Simulation summary

## third transition state in the aqueous cleavage of the Si-P bond of Si(OH)3-PH2 (a cluster model of phosphorus-doped silicon) by HF2⁻, 3 further explicit waters, etchant at 1 mol/L, associative path; at this point: H transfer
B3LYP-D4/C-PCM results
length of the Si–P bond to the leaving group: 3.925 Å
imaginary-mode frequency νi (magnitude): 1121 cm-1